Relaxed structures from a DFT study of interstitial F near the interface of Si4O5N2 on Si(001)

They can include metastable forms and reference structures, such as a clean host or a free molecule. Learned potentials proposed many of the starting structures, and made any amorphous part.

A periodic cell (FH6N22O54Si154, charge -1), relaxed in r2SCAN:
237
Lattice="11.5491 0 0 0 11.5491 0 -0.5436 -0.5228 28.8671" pbc="T T T"
O 10.882 7.24 0.161
O 0.392 11.345 0.318
O 3.299 11.331 0.322
Si 4.601 7.347 0.399
Si 10.298 11.409 0.506
Si 9.286 3.841 0.563
Si 4.946 11.242 0.617
Si 2.207 3.59 0.67
O 5.549 6.012 0.677
Si 5.207 3.326 0.837
Si 9.443 7.429 0.996
Si 2.328 7.591 0.967
Si 1.851 11.339 1.132
Si 9.546 1.783 1.811
O 5.272 7.974 1.888
Si 1.808 5.561 2.017
Si 9.539 9.559 1.957
Si 5.47 1.459 2.11
Si 5.572 5.239 2.117
Si 1.843 1.83 2.226
Si 9.379 5.504 2.238
Si 5.456 9.552 2.219
Si 1.827 9.392 2.365
Si 7.563 1.698 3.257
Si 7.557 9.591 3.334
Si 11.353 1.857 3.402
Si 11.417 5.556 3.42
Si 3.676 5.58 3.491
Si 7.443 5.56 3.509
Si 11.342 9.444 3.496
Si 3.7 1.729 3.626
Si 3.679 9.576 3.743
Si 7.507 7.598 4.723
Si 7.517 3.596 4.776
Si 11.355 7.495 4.809
Si 7.555 11.43 4.778
Si 11.352 11.437 4.768
Si 3.703 3.698 4.9
Si 11.38 3.698 4.855
Si 3.696 7.521 4.87
Si 3.628 11.455 5.05
Si 9.414 7.527 6.145
Si 1.751 3.68 6.228
Si 5.638 3.659 6.221
Si 9.431 3.673 6.184
Si 1.736 7.529 6.184
Si 5.635 7.548 6.185
Si 1.654 11.434 6.248
Si 5.649 11.415 6.212
Si 9.455 11.421 6.166
Si 9.42 5.618 7.543
Si 1.705 9.472 7.531
Si 5.614 9.475 7.55
Si 9.446 9.473 7.511
Si 1.718 1.778 7.608
Si 5.622 1.752 7.592
Si 9.454 1.761 7.571
Si 1.741 5.623 7.575
Si 5.647 5.618 7.553
Si 3.675 1.744 8.918
Si 7.534 1.751 8.943
Si 3.695 5.627 8.914
Si 11.353 5.624 8.928
Si 3.645 9.492 8.868
Si 7.536 9.486 8.908
Si 11.357 9.484 8.905
Si 11.363 1.765 8.96
Si 7.532 5.624 8.95
Si -0.172 -0.168 10.319
Si 3.656 -0.174 10.285
Si 7.523 -0.165 10.322
Si -0.18 3.687 10.293
Si 3.682 3.67 10.258
Si 7.52 3.675 10.276
Si -0.176 7.583 10.272
Si 3.657 7.592 10.252
Si 7.53 7.579 10.28
Si 9.434 3.641 11.62
Si 1.768 3.653 11.634
Si 5.595 3.681 11.629
Si 9.461 7.605 11.631
Si 5.581 7.658 11.609
Si 1.764 -0.174 11.693
Si 5.562 -0.163 11.664
Si 9.455 -0.157 11.685
Si 1.746 7.558 11.656
Si 9.479 5.612 12.844
Si 5.535 5.693 12.848
Si 5.561 1.756 13.02
Si 1.752 5.584 12.961
Si 1.745 1.754 13.063
Si 9.441 1.758 13.061
Si 1.803 9.46 13.085
Si 5.613 9.522 13.113
Si 9.448 9.494 13.079
Si 7.514 5.774 14.043
Si -0.215 5.438 14.252
Si 3.691 5.673 14.309
Si -0.185 1.71 14.446
Si 7.478 1.723 14.387
Si 3.672 1.813 14.442
Si -0.154 9.422 14.405
Si 3.712 9.461 14.532
Si 7.554 9.627 14.519
Si 7.326 3.858 15.29
Si -0.126 7.364 15.532
Si 7.529 7.55 15.59
Si -0.184 -0.234 15.819
Si 3.734 -0.098 15.826
Si -0.267 3.614 15.842
Si 3.607 3.81 15.751
Si 3.731 7.474 15.874
Si 7.619 -0.013 16.069
Si 9.062 3.86 16.755
Si 5.619 4.449 16.801
Si 9.486 7.087 16.778
Si 5.777 6.802 16.945
Si 1.683 6.883 16.935
Si 1.747 0.173 17.038
H 1.73 1.672 17.052
Si 1.7 4.373 17.074
Si 5.577 -0.036 17.325
N 9.282 5.431 17.412
Si 9.682 -0.037 17.488
O 8.298 2.764 17.792
O 1.374 7.856 18.232
O 5.357 10.114 18.22
N 5.646 1.347 18.448
O 6.034 3.96 18.35
N 9.774 7.634 18.418
O 6.277 6.987 18.502
O 9.484 10.232 18.468
O 10.237 1.116 18.552
Si 6.895 2.607 18.62
O 1.983 3.706 18.557
Si 9.693 6.006 18.949
Si 1.842 -0.055 19.376
Si 9.39 8.934 19.429
O 11.126 5.439 19.455
N 3.558 -0.103 19.632
O 3.415 8.668 19.578
Si 4.427 9.941 19.567
Si 1.804 8.374 19.697
Si 4.535 1.323 19.815
Si 7.128 7.069 19.885
N 1.042 1.485 19.962
Si 1.916 3.039 20.04
N 7.797 8.672 20.01
Si 10.865 1.318 20.056
O 7.391 2.34 20.127
N 8.469 5.923 20.115
N 1.183 9.989 20.067
N 3.477 2.529 20.585
O 1.35 7.098 20.677
O 7.553 -0.283 20.789
Si 0.43 5.702 20.822
O 10.371 9.025 20.773
O 5.418 9.711 20.822
O 10.61 -0.009 20.937
O 10.143 2.501 20.904
H 6.126 6.844 20.925
O 1.306 4.291 20.974
Si 7.025 9.759 21.068
Si 7.043 1.196 21.248
Si -0.098 10.188 21.206
N 5.363 1.167 21.367
Si 8.994 5.658 21.729
N 10.725 5.891 22.014
H 2.899 0.529 22.103
Si 3.871 1.625 22.099
O 8.611 4.163 22.215
Si 9.25 2.684 22.274
O 8.001 1.654 22.466
O 8.073 6.719 22.528
O 7.353 9.305 22.598
O 0.555 10.352 22.69
O 5.639 7.506 23.343
Si 7.234 7.85 23.314
O 10.178 2.475 23.569
O 3.923 2.072 23.664
Si 10.945 6.169 23.709
H 1.005 4.518 23.78
O 10.846 7.75 24.091
Si 1.025 10.892 24.184
H 7.061 4.391 24.31
N 0.816 5.393 24.254
O 3.239 8.163 24.334
O 2.531 -0.064 24.389
O 9.609 5.557 24.417
O 0.066 0.572 24.596
Si 4.711 7.559 24.674
Si 3.601 1.045 24.936
Si 10.499 1.677 24.941
N 7.842 7.768 24.907
N 7.085 4.97 25.137
N 0.896 9.511 25.175
O 4.589 6.049 25.287
Si 8.363 6.094 25.309
O 4.962 0.279 25.359
Si 10.926 8.759 25.373
O 9.806 9.923 25.433
O 9.221 0.927 25.588
Si 2.201 8.486 25.56
N 5.394 8.638 25.827
Si 1.321 5.496 25.907
O 11.022 2.775 25.987
Si 7.076 8.854 26.03
N 7.285 10.577 26.019
Si 5.697 5.179 26.127
O 1.708 7.045 26.07
O 3.091 1.901 26.204
O 2.404 4.344 26.238
Si 8.912 11.025 26.243
Si 5.941 -0.04 26.636
O 10.859 7.922 26.747
N 5.085 3.709 26.773
O 2.967 9.217 26.767
N 8.864 6.146 26.927
Si 3.395 3.313 27.011
N -0.001 5.24 26.995
Si 4.51 9.109 27.214
O 6.497 1.352 27.259
O 6.286 6.107 27.329
Si -0.386 3.608 27.362
Si 10.454 6.495 27.423
O 7.517 8.407 27.532
N 5.077 10.62 27.849
O 9.241 11.031 27.834
Si 6.07 2.795 27.912
F 3.46 6.077 27.869
Si 7.619 6.811 27.924
O 0.733 2.833 28.217
O 9.892 3.572 28.326
O 4.689 8.092 28.423
O 7.432 3.482 28.46
H 1.094 7.312 28.557
N 3.199 3.064 28.743

A periodic cell (FH6N22O54Si154, charge +1), relaxed in r2SCAN:
237
Lattice="11.5491 0 0 0 11.5491 0 -0.5436 -0.5228 28.8671" pbc="T T T"
O 10.897 7.233 0.157
O 3.216 11.463 0.176
Si 4.433 7.391 0.338
O 0.35 11.446 0.268
Si 4.828 11.292 0.352
Si 10.254 11.446 0.475
Si 5.157 2.943 0.641
Si 9.229 3.824 0.553
Si 2.183 3.566 0.679
Si 9.456 7.445 0.988
Si 2.235 7.644 1.007
Si 1.795 11.438 1.073
O 5.579 6.855 1.358
O 5.589 4.146 1.654
Si 9.553 1.81 1.821
Si 9.567 9.591 1.92
Si 1.826 5.569 2.027
Si 9.372 5.522 2.22
Si 1.828 1.867 2.268
Si 1.805 9.501 2.323
Si 5.528 10.361 2.325
Si 5.517 1.266 2.4
Si 5.583 5.59 2.419
Si 7.647 1.79 3.346
Si 7.617 9.685 3.313
Si 11.34 1.893 3.429
Si 11.411 5.586 3.413
Si 11.339 9.506 3.499
Si 3.597 5.661 3.611
Si 7.543 5.669 3.636
Si 3.648 1.819 3.713
Si 3.686 9.656 3.655
Si 7.604 -0.059 4.823
Si 11.359 -0.067 4.793
Si 11.367 7.545 4.795
Si 7.533 7.716 4.774
Si 7.543 3.679 4.85
Si 11.385 3.745 4.871
Si 3.705 7.634 4.891
Si 3.689 3.772 4.987
Si 3.628 -0.065 5.068
Si 5.663 -0.09 6.22
Si 9.489 -0.082 6.218
Si 9.459 3.731 6.231
Si 1.73 7.62 6.194
Si 5.646 7.624 6.209
Si 9.451 7.623 6.173
Si 1.655 -0.077 6.273
Si 1.732 3.732 6.277
Si 5.649 3.717 6.265
Si 1.722 1.819 7.634
Si 5.627 1.793 7.609
Si 9.471 1.815 7.606
Si 1.75 5.696 7.584
Si 5.649 5.683 7.573
Si 9.429 5.691 7.558
Si 1.698 9.528 7.571
Si 5.62 9.535 7.58
Si 9.471 9.533 7.564
Si 3.681 1.781 8.935
Si 3.697 5.678 8.93
Si 11.363 5.691 8.942
Si 3.648 9.535 8.891
Si 7.544 9.531 8.933
Si 7.539 1.79 8.959
Si 11.375 1.805 8.992
Si 7.539 5.679 8.962
Si 11.368 9.535 8.958
Si 3.659 -0.134 10.304
Si 7.527 -0.123 10.342
Si -0.171 3.739 10.3
Si 3.686 3.712 10.265
Si 7.522 3.72 10.28
Si -0.169 7.626 10.305
Si 3.661 7.634 10.272
Si 7.533 7.622 10.299
Si -0.165 -0.12 10.358
Si 1.774 3.689 11.643
Si 5.598 3.716 11.635
Si 9.437 3.679 11.621
Si 9.461 7.639 11.648
Si 5.583 7.691 11.624
Si 1.773 -0.141 11.716
Si 5.565 -0.132 11.677
Si 9.455 -0.122 11.706
Si 1.754 7.59 11.677
Si 9.476 5.642 12.851
Si 5.534 5.722 12.856
Si 5.562 1.788 13.024
Si 1.758 5.612 12.975
Si 1.75 1.787 13.074
Si 9.442 1.796 13.066
Si 1.807 9.489 13.1
Si 9.447 9.523 13.091
Si 5.614 9.551 13.124
Si 7.511 5.795 14.052
Si -0.217 5.457 14.252
Si 3.694 5.692 14.32
Si -0.185 1.729 14.447
Si 7.477 1.746 14.387
Si 3.677 1.835 14.449
Si -0.153 9.442 14.409
Si 3.714 9.478 14.541
Si 7.553 9.645 14.525
Si 7.318 3.876 15.292
Si -0.131 7.382 15.528
Si 7.518 7.567 15.598
Si -0.19 -0.218 15.817
Si 3.733 -0.083 15.824
Si -0.269 3.63 15.835
Si 3.611 3.825 15.758
Si 3.727 7.49 15.883
Si 7.618 0.001 16.06
Si 9.062 3.866 16.745
Si 5.621 4.455 16.816
Si 9.479 7.096 16.77
Si 1.675 6.889 16.928
Si 1.743 0.185 17.029
Si 5.769 6.808 16.951
H 1.728 1.683 17.051
Si 1.693 4.385 17.062
Si 5.58 -0.038 17.313
N 9.284 5.438 17.396
Si 9.671 -0.037 17.483
O 8.307 2.769 17.784
O 1.351 7.844 18.232
O 5.365 10.111 18.209
N 5.654 1.347 18.43
O 6.045 3.957 18.36
N 9.763 7.635 18.411
O 10.233 1.112 18.545
O 1.964 3.714 18.543
O 6.264 6.98 18.51
O 9.45 10.234 18.462
Si 6.907 2.6 18.615
Si 9.696 6.005 18.934
Si 1.84 -0.06 19.361
O 11.128 5.438 19.443
Si 9.37 8.932 19.419
Si 4.422 9.932 19.546
N 3.558 -0.109 19.608
O 3.407 8.66 19.552
Si 1.799 8.367 19.687
Si 4.538 1.317 19.782
Si 7.126 7.046 19.882
Si 10.865 1.311 20.044
N 1.04 1.48 19.951
Si 1.91 3.034 20.017
N 7.787 8.649 20.019
O 7.411 2.3 20.116
N 8.472 5.9 20.102
N 1.18 9.984 20.055
N 3.475 2.524 20.548
O 1.344 7.094 20.68
O 7.544 -0.321 20.826
Si 0.436 5.69 20.806
O 10.357 9.013 20.756
O 5.396 9.691 20.815
O 10.608 -0.015 20.928
O 10.147 2.489 20.902
H 6.137 6.81 20.934
O 1.314 4.284 20.968
Si 6.999 9.724 21.074
Si 7.04 1.171 21.244
Si -0.113 10.172 21.175
N 5.357 1.163 21.346
Si 8.999 5.608 21.702
Si 3.852 1.616 22.044
N 10.727 5.84 22.011
H 2.885 0.514 22.058
O 8.613 4.127 22.222
Si 9.252 2.648 22.268
O 7.996 1.628 22.468
O 8.091 6.653 22.542
O 7.289 9.232 22.608
O 0.519 10.298 22.674
Si 7.218 7.767 23.294
O 5.634 7.358 23.352
O 3.866 2.064 23.617
O 10.19 2.427 23.564
H 1.159 4.596 23.708
Si 10.931 6.101 23.7
O 10.798 7.682 24.081
Si 1.008 10.821 24.149
O 2.523 -0.149 24.331
N 0.816 5.363 24.273
O 3.219 8.033 24.318
H 7.017 4.346 24.362
O 9.621 5.477 24.457
O 0.072 0.501 24.615
Si 4.694 7.447 24.66
Si 3.578 0.982 24.832
Si 10.505 1.62 24.923
N 7.83 7.689 24.897
N 0.888 9.42 25.131
O 4.969 0.228 25.2
N 7.083 4.904 25.203
Si 8.365 6.034 25.312
Si 10.912 8.695 25.345
O 4.576 5.981 25.379
O 9.808 9.864 25.44
Si 2.178 8.393 25.527
O 9.215 0.873 25.558
N 5.378 8.554 25.798
Si 1.302 5.431 25.921
N 7.288 10.485 25.93
O 11.028 2.697 26.002
Si 7.068 8.774 25.993
O 3.09 1.795 26.145
Si 5.701 5.11 26.19
O 1.784 6.956 26.166
Si 8.903 10.976 26.204
O 2.38 4.276 26.296
Si 5.962 -0.095 26.442
O 10.879 7.864 26.729
O 2.942 9.194 26.701
N 5.062 3.618 26.769
N 8.835 6.126 26.944
O 6.59 1.274 27.044
Si 3.372 3.185 26.966
N -0.035 5.192 26.995
Si 4.479 9.077 27.126
Si -0.455 3.565 27.355
Si 10.435 6.46 27.416
O 6.243 5.989 27.473
O 7.429 8.355 27.526
N 5.039 10.627 27.69
Si 6.074 2.621 27.789
O 9.162 11.003 27.814
Si 7.596 6.774 27.948
F 3.639 5.701 28.14
O 9.762 3.55 28.241
O 0.621 2.832 28.304
O 4.546 8.124 28.433
O 7.31 3.364 28.527
H 1.147 7.323 28.519
N 3.149 2.853 28.697

A periodic cell (FH6N22O54Si154, charge +1), relaxed in r2SCAN:
237
Lattice="11.5491 0 0 0 11.5491 0 -0.5436 -0.5228 28.8671" pbc="T T T"
O 11.151 7.341 0.218
O 0.327 11.383 0.267
O 3.21 11.395 0.252
Si 4.986 7.379 0.361
Si 10.239 11.461 0.497
Si 2.221 3.556 0.619
Si 9.345 3.847 0.569
Si 4.855 11.344 0.561
Si 5.251 3.429 0.824
Si 1.291 7.558 0.943
O 6.129 6.476 1.031
Si 9.513 7.472 1.047
Si 1.773 11.381 1.083
O 4.322 8.165 1.594
Si 9.525 1.799 1.83
Si 1.752 5.509 1.998
Si 9.43 9.608 1.955
Si 5.447 1.539 2.088
Si 1.805 1.842 2.216
Si 5.703 5.307 2.166
Si 9.415 5.505 2.241
Si 5.103 9.575 2.151
Si 1.572 9.442 2.344
Si 7.333 9.447 3.219
Si 7.537 1.657 3.255
Si 11.321 1.875 3.415
Si 3.684 5.656 3.41
Si 11.41 5.542 3.477
Si 3.663 1.745 3.604
Si 7.518 5.476 3.6
Si 11.167 9.52 3.567
Si 3.449 9.558 3.761
Si 7.451 7.55 4.736
Si 7.442 11.327 4.698
Si 11.266 -0.06 4.821
Si 7.523 3.51 4.827
Si 3.679 3.739 4.84
Si 11.302 7.518 4.818
Si 11.349 3.687 4.897
Si 3.624 7.518 4.884
Si 3.531 -0.08 5.032
Si 9.338 11.394 6.15
Si 9.412 3.637 6.233
Si 1.745 3.695 6.222
Si 5.596 3.659 6.201
Si 1.674 7.532 6.204
Si 5.576 7.534 6.188
Si 9.365 7.519 6.157
Si 5.57 11.383 6.177
Si 1.586 -0.097 6.27
Si 1.668 9.481 7.54
Si 5.568 9.465 7.547
Si 9.402 9.465 7.516
Si 5.565 1.736 7.561
Si 9.39 1.72 7.588
Si 1.686 1.795 7.616
Si 1.698 5.622 7.586
Si 5.599 5.605 7.554
Si 9.374 5.605 7.554
Si 3.641 1.735 8.92
Si 7.469 1.744 8.94
Si 3.654 5.621 8.921
Si 11.311 5.615 8.936
Si 3.609 9.486 8.875
Si 7.492 9.48 8.908
Si 11.319 9.479 8.909
Si 11.32 1.749 8.957
Si 7.485 5.619 8.953
Si -0.195 -0.176 10.324
Si 3.63 -0.18 10.29
Si 7.483 -0.171 10.322
Si 3.651 3.662 10.261
Si 7.475 3.668 10.276
Si 11.326 3.673 10.293
Si 3.628 7.586 10.257
Si 7.494 7.575 10.281
Si 11.343 7.576 10.274
Si 1.734 3.641 11.631
Si 9.395 3.634 11.62
Si 5.561 3.679 11.636
Si 9.431 7.6 11.628
Si 5.552 7.655 11.614
Si 1.741 -0.183 11.698
Si 5.535 -0.169 11.672
Si 9.425 -0.159 11.68
Si 1.718 7.551 11.658
Si 9.452 5.607 12.842
Si 5.512 5.691 12.852
Si 5.541 1.753 13.024
Si 1.731 5.574 12.959
Si 1.727 1.746 13.065
Si 9.419 1.753 13.06
Si 1.787 9.451 13.087
Si 5.594 9.516 13.118
Si 9.426 9.49 13.074
Si 7.492 5.773 14.048
Si -0.236 5.433 14.248
Si 3.671 5.668 14.311
Si -0.202 1.703 14.444
Si 7.462 1.721 14.389
Si 3.656 1.808 14.446
Si -0.171 9.416 14.398
Si 3.697 9.454 14.538
Si 7.539 9.621 14.519
Si 7.317 3.857 15.294
Si -0.135 7.361 15.525
Si 7.518 7.547 15.599
Si -0.186 -0.244 15.813
Si 3.733 -0.105 15.828
Si -0.273 3.61 15.836
Si 3.603 3.806 15.753
Si 3.725 7.468 15.879
Si 7.62 -0.018 16.062
Si 9.064 3.86 16.75
Si 5.616 4.443 16.811
Si 9.483 7.088 16.778
Si 1.675 6.884 16.932
Si 1.746 0.167 17.035
H 1.72 1.666 17.047
Si 5.774 6.797 16.962
Si 1.694 4.375 17.066
Si 5.587 -0.044 17.32
N 9.288 5.43 17.413
Si 9.687 -0.046 17.483
O 8.31 2.759 17.786
O 1.372 7.86 18.231
O 5.378 10.109 18.222
N 5.665 1.34 18.442
O 6.043 3.952 18.356
N 9.785 7.634 18.419
O 10.257 1.108 18.538
O 1.98 3.711 18.55
O 6.285 6.976 18.519
O 9.484 10.234 18.477
Si 6.91 2.602 18.616
Si 9.715 6.004 18.944
Si 1.861 -0.057 19.372
Si 9.405 8.934 19.433
O 11.149 5.44 19.454
N 3.577 -0.105 19.632
O 3.432 8.666 19.567
Si 4.445 9.937 19.565
Si 1.823 8.377 19.689
Si 4.556 1.319 19.802
Si 7.15 7.059 19.89
Si 10.887 1.318 20.036
N 1.064 1.485 19.957
Si 1.936 3.038 20.027
N 7.816 8.661 20.025
O 7.413 2.331 20.123
N 8.501 5.919 20.125
N 1.206 9.991 20.078
N 3.501 2.534 20.567
O 1.383 7.098 20.676
O 7.572 -0.293 20.813
Si 0.471 5.702 20.804
O 10.388 9.031 20.781
O 5.43 9.701 20.828
O 10.633 0.003 20.941
O 10.16 2.51 20.871
O 1.339 4.292 20.976
H 6.17 6.827 20.952
Si 7.036 9.75 21.073
Si 7.063 1.193 21.247
Si -0.081 10.196 21.204
N 5.381 1.167 21.363
Si 9.047 5.647 21.721
N 10.778 5.895 22.018
H 2.905 0.561 22.107
Si 3.893 1.643 22.076
Si 9.285 2.673 22.247
O 8.669 4.163 22.242
O 8.027 1.66 22.462
O 8.154 6.696 22.571
O 7.361 9.285 22.611
O 0.563 10.365 22.708
Si 7.289 7.827 23.31
O 5.704 7.43 23.368
O 10.245 2.442 23.523
O 3.957 2.098 23.648
H 1.218 4.646 23.699
Si 11.018 6.182 23.696
O 10.897 7.758 24.12
Si 1.077 10.905 24.177
N 0.907 5.435 24.254
O 2.59 -0.064 24.387
H 7.191 4.386 24.35
O 3.3 8.139 24.358
O 9.723 5.553 24.468
O 0.135 0.58 24.653
Si 4.783 7.558 24.685
Si 3.648 1.065 24.903
Si 10.542 1.685 24.91
N 7.912 7.766 24.916
N 7.196 4.976 25.171
N 0.975 9.517 25.184
Si 8.468 6.113 25.314
O 5.01 0.31 25.351
O 4.68 6.091 25.413
Si 10.997 8.789 25.374
O 9.863 9.932 25.48
O 9.257 0.942 25.557
Si 2.267 8.484 25.576
N 5.469 8.692 25.781
Si 1.411 5.51 25.894
O 10.998 2.822 25.958
Si 7.152 8.874 26.007
N 7.326 10.594 26.007
O 3.14 1.923 26.181
Si 5.817 5.176 26.153
O 1.822 7.042 26.154
Si 8.946 11.059 26.231
O 2.528 4.415 26.272
Si 5.982 -0.022 26.618
N 5.155 3.728 26.799
O 10.974 7.959 26.772
O 3.04 9.175 26.813
Si 3.462 3.308 26.996
N 0.094 5.246 27.002
N 8.989 6.176 26.957
Si 4.601 9.143 27.169
O 6.533 1.352 27.28
Si -0.342 3.606 27.34
O 6.417 6.05 27.409
Si 10.583 6.518 27.379
O 7.584 8.415 27.518
O 9.189 -0.447 27.834
N 5.091 10.646 27.845
Si 6.142 2.8 27.92
Si 7.746 6.838 27.933
O 0.801 2.796 28.131
O 4.924 8.017 28.275
O 7.522 3.477 28.425
O 10.001 3.631 28.392
F 3.396 5.929 28.497
H 1.418 7.302 28.528
N 3.239 3.084 28.73

A periodic cell (FH6N22O54Si154, charge +1), relaxed in r2SCAN:
237
Lattice="11.5491 0 0 0 11.5491 0 -0.5436 -0.5228 28.8671" pbc="T T T"
O 11.104 7.328 0.211
O 0.342 11.4 0.24
O 3.248 11.362 0.27
Si 9.27 3.831 0.544
Si 10.252 11.455 0.471
Si 5.23 3.233 0.617
Si 2.2 3.553 0.61
Si 4.894 11.414 0.565
Si 1.273 7.491 0.888
Si 5.104 8.033 0.895
F 3.721 7.206 0.984
Si 9.485 7.461 1.056
Si 1.787 11.368 1.064
O 5.913 4.511 1.332
O 6.211 6.965 1.373
Si 9.528 1.799 1.809
Si 1.73 5.48 2.023
Si 9.496 9.611 1.957
Si 5.423 1.57 2.098
Si 1.81 1.831 2.202
Si 9.383 5.496 2.245
Si 5.381 9.795 2.219
Si 1.616 9.394 2.264
Si 5.818 5.71 2.386
Si 7.541 1.714 3.242
Si 7.496 9.575 3.329
Si 11.327 1.868 3.4
Si 11.389 5.512 3.477
Si 3.673 5.649 3.454
Si 3.651 1.737 3.609
Si 3.545 9.47 3.615
Si 11.245 9.498 3.555
Si 7.627 5.612 3.762
Si 11.313 -0.069 4.804
Si 7.535 3.561 4.84
Si 11.329 7.505 4.818
Si 7.541 7.671 4.844
Si 7.519 11.436 4.762
Si 3.698 3.728 4.86
Si 11.357 3.67 4.901
Si 3.649 7.517 4.894
Si 3.572 11.387 4.95
Si 1.645 -0.113 6.234
Si 9.413 -0.11 6.181
Si 9.43 3.649 6.247
Si 1.758 3.695 6.223
Si 5.614 3.67 6.218
Si 1.698 7.546 6.208
Si 5.605 7.564 6.206
Si 9.442 7.578 6.228
Si 5.587 11.39 6.163
Si 1.687 9.492 7.545
Si 5.579 1.737 7.559
Si 9.436 1.749 7.618
Si 1.724 1.783 7.597
Si 1.723 5.628 7.583
Si 5.621 5.623 7.559
Si 9.405 5.623 7.567
Si 5.587 9.49 7.56
Si 9.452 9.517 7.563
Si 3.662 1.743 8.924
Si 7.489 1.743 8.938
Si 3.674 5.632 8.924
Si 11.342 5.627 8.944
Si 3.626 9.501 8.882
Si 7.515 9.496 8.918
Si 11.36 9.51 8.942
Si 11.369 1.759 8.966
Si 7.508 5.629 8.957
Si 3.643 -0.168 10.298
Si 7.499 -0.16 10.333
Si -0.188 3.684 10.298
Si 3.668 3.672 10.262
Si 7.492 3.672 10.271
Si -0.184 7.589 10.282
Si 3.643 7.597 10.26
Si 7.512 7.585 10.284
Si -0.166 -0.152 10.35
Si 9.415 3.636 11.611
Si 1.758 3.652 11.642
Si 5.578 3.684 11.635
Si 9.447 7.607 11.63
Si 5.566 7.662 11.615
Si 1.764 -0.168 11.718
Si 5.547 -0.161 11.677
Si 9.441 -0.149 11.688
Si 1.736 7.559 11.665
Si 9.464 5.61 12.837
Si 5.522 5.696 12.851
Si 5.549 1.76 13.027
Si 1.745 5.584 12.967
Si 1.742 1.759 13.079
Si 9.43 1.762 13.063
Si 1.798 9.458 13.094
Si 5.602 9.522 13.121
Si 9.437 9.495 13.076
Si 7.502 5.775 14.044
Si -0.229 5.436 14.247
Si 3.683 5.672 14.316
Si -0.195 1.708 14.447
Si 7.468 1.726 14.388
Si -0.164 9.419 14.401
Si 3.668 1.814 14.455
Si 3.705 9.456 14.541
Si 7.546 9.625 14.518
Si 7.317 3.861 15.291
Si -0.136 7.362 15.526
Si 7.517 7.549 15.594
Si -0.19 -0.241 15.813
Si 3.732 -0.104 15.83
Si -0.273 3.615 15.837
Si 3.606 3.81 15.759
Si 3.724 7.472 15.883
Si 7.617 -0.016 16.059
Si 9.061 3.86 16.747
Si 5.618 4.446 16.812
Si 9.477 7.086 16.774
Si 1.672 6.884 16.933
Si 1.741 0.17 17.033
H 1.722 1.669 17.045
Si 5.77 6.798 16.957
Si 1.692 4.377 17.066
Si 5.582 -0.048 17.319
N 9.279 5.43 17.41
Si 9.676 -0.043 17.477
O 8.304 2.758 17.78
O 1.36 7.854 18.233
O 5.371 10.107 18.226
N 5.655 1.341 18.432
O 6.043 3.952 18.357
N 9.766 7.634 18.415
O 10.245 1.115 18.527
O 1.969 3.712 18.55
O 6.271 6.974 18.516
O 9.461 10.236 18.469
Si 6.905 2.597 18.611
Si 9.698 6.005 18.942
Si 1.846 -0.057 19.369
Si 9.379 8.934 19.424
O 11.132 5.44 19.451
N 3.563 -0.107 19.622
O 3.414 8.665 19.569
Si 4.431 9.935 19.565
Si 1.805 8.375 19.691
Si 4.543 1.318 19.79
Si 7.131 7.055 19.889
Si 10.869 1.322 20.028
N 1.047 1.485 19.955
Si 1.921 3.036 20.026
N 7.795 8.656 20.024
O 7.413 2.311 20.113
N 8.482 5.916 20.121
N 1.186 9.99 20.072
N 3.487 2.529 20.561
O 1.358 7.098 20.679
O 7.558 -0.31 20.822
Si 0.45 5.698 20.805
O 10.364 9.025 20.767
O 5.41 9.696 20.832
O 10.6 -0.001 20.912
O 10.148 2.508 20.878
H 6.15 6.821 20.95
O 1.325 4.291 20.975
Si 7.016 9.736 21.081
Si 7.051 1.18 21.24
Si -0.114 10.196 21.183
N 5.37 1.162 21.347
Si 9.019 5.636 21.718
N 10.751 5.872 22.017
H 2.896 0.538 22.084
Si 3.879 1.624 22.062
Si 9.262 2.667 22.249
O 8.635 4.153 22.235
O 8.008 1.649 22.459
O 8.127 6.681 22.576
O 7.335 9.261 22.617
O 0.506 10.371 22.689
Si 7.258 7.806 23.321
O 5.671 7.414 23.379
O 10.206 2.442 23.537
O 3.942 2.066 23.636
H 1.256 4.7 23.688
Si 10.98 6.158 23.695
O 10.834 7.736 24.094
Si 1.01 10.898 24.16
O 2.52 -0.071 24.344
N 0.881 5.444 24.263
O 3.258 8.102 24.34
H 7.127 4.377 24.366
O 9.695 5.525 24.482
O 0.078 0.569 24.662
Si 4.738 7.528 24.691
Si 3.597 1.025 24.875
Si 10.482 1.67 24.921
N 7.87 7.728 24.933
N 0.913 9.493 25.138
N 7.163 4.952 25.197
O 4.923 0.213 25.325
Si 8.434 6.083 25.326
Si 10.944 8.765 25.344
O 4.651 6.062 25.415
O 9.822 9.913 25.443
O 9.196 0.91 25.543
Si 2.223 8.495 25.543
N 5.407 8.644 25.812
Si 1.378 5.529 25.903
O 10.92 2.797 25.989
Si 7.09 8.807 26.032
N 7.294 10.511 25.974
O 3.088 1.908 26.138
Si 5.781 5.16 26.178
O 1.81 7.059 26.178
Si 8.901 11.019 26.208
O 2.502 4.441 26.29
Si 5.952 -0.108 26.548
N 5.126 3.675 26.722
O 10.92 7.942 26.748
O 2.978 9.309 26.71
Si 3.433 3.291 26.944
N 0.048 5.245 26.988
N 8.934 6.16 26.972
O 6.595 1.281 27.061
Si 4.503 9.127 27.171
Si -0.401 3.612 27.35
Si 10.53 6.51 27.376
O 6.357 5.976 27.485
O 7.474 8.359 27.561
O 9.168 -0.505 27.813
Si 6.132 2.667 27.757
N 5.094 10.609 27.846
Si 7.683 6.784 27.969
O 0.735 2.803 28.152
O 4.567 7.906 28.22
O 7.481 3.352 28.354
O 9.949 3.689 28.413
H 1.327 7.189 28.435
N 3.2 3.085 28.676
